First-principles data

A Sb_{Te} center (site 2 of 3) in Cd₆SSe₂Te₃ [Cm] (16.7% Sb-doped) was studied in PBEsol (remark: doubtful), where its total spin moment per cell equals 0.228 μB and its largest atomic spin magnetic moment equals 0.059 μB.
Substitutional vanadium on the germanium site (6-fold site) in CaGe₂O₅ [Pbam] (1 out of 8) was studied in MGGAC, where its total spin moment per cell equals 1.008 μB and its largest atomic spin magnetic moment equals 1.004 μB.